Computed values

DFT (PBE) run on Cu2GaInO4 (space group P-3m1), superlattice period 1 + 1 (remark: doubtful) finished: hole mass (harmonic mean over directions) = 3.140 m_e
r²SCAN+D3(BJ) run on GeSe2, 2D slab, bilayer, 0° twist, Se over deeper-lying Se finished: binding energy of the two layers = 0.305 J/m²
WC run on O4VW (space group Pnc2) finished: net moment = 0.42 μB/atom
PW91 run on Se2W, 2D slab, 2L, θ = 180°, Se atop Se finished: ionization energy = 5.06 eV